Compound  Space group  Case  Theory  Remark  Result
Nb₂CoAl₃(101̄0) surface  P6₃/mmc  8.9 Å thick  DFT (r2SCAN)  -  density of states N(E) averaged over approximately E_F ± 0.2 eV 0.542 states/eV per atom
ScMnRh₂  Fm3̄m  -  hybrid DFT (HSE06)  -  density of states N(E) averaged over approximately E_F ± 0.2 eV 0.328 states/eV per atom; electron spin polarization in an energy window around E_F -11.31 %; maximum local spin moment 4.251 μ_B
Ca2YZn3  P4/mmm  (110) surface, 5.0 Å film  DFT (PBEsol)  -  density of states N(E) averaged over approximately E_F ± 0.2 eV 0.832 states/eV per atom
ScNiSi₃  Cmmm  -  r2SCAN+rVV10  -  density of states N(E) averaged over approximately E_F ± 0.2 eV 0.246 states/eV per atom
RhZn  -  film, in (110) orientation,, around 10 angstroms thick, outermost rhodium swapped out for gold  DFT (PBEsol)  doubtful  density of states N(E) averaged over approximately E_F ± 0.2 eV 0.432 states/eV per atom
TaWS₃Se  Cm  2D form, 2 ML  vdW-DF-cx  -  density of states N(E) averaged over approximately E_F ± 0.2 eV 0.484 states/eV per atom
La₃PSe₂(001) surface  Immm  19.2 Å thick  DFT (r2SCAN)  -  density of states N(E) averaged over approximately E_F ± 0.2 eV 0.450 states/eV per atom
LaPdAuSn2  P4/nmm  (100) surface, 6.9 Å film  hybrid DFT (HSE06)  -  density of states N(E) averaged over approximately E_F ± 0.2 eV 0.556 states/eV per atom
BaPt₃(101̄0) surface  R3̄m  5.2 Å thick  DFT (r2SCAN)  -  density of states N(E) averaged over approximately E_F ± 0.2 eV 0.724 states/eV per atom
BaIr  R-3m  -  DFT (r2SCAN)  -  density of states N(E) averaged over approximately E_F ± 0.2 eV 0.769 states/eV per atom; average electron speed at the Fermi level 3.319 10⁵ m/s; electron spin polarization in an energy window around E_F -41.20 %; maximum local spin moment 0.488 μ_B
EuRu₂As₂  -  film, in (101) orientation,, around 8 angstroms thick, outermost arsenic swapped out for phosphorus  DFT (PBEsol)  -  density of states N(E) averaged over approximately E_F ± 0.2 eV 1.286 states/eV per atom; electron spin polarization in an energy window around E_F 32.50 %; maximum local spin moment 6.761 μ_B
Y3AlSe2  Immm  -  DFT-LDA  -  density of states N(E) averaged over approximately E_F ± 0.2 eV 0.247 states/eV per atom